HSE06 + spin-orbit coupling run on MgS in R3m, #160, free holes finished: maximum S²σ/τ at 300 K = 11 ×10¹⁰ W/(m K² s), maximum S²σ/τ at 600 K = 32 ×10¹⁰ W/(m K² s), maximum S²σ/τ at 900 K = 51 ×10¹⁰ W/(m K² s)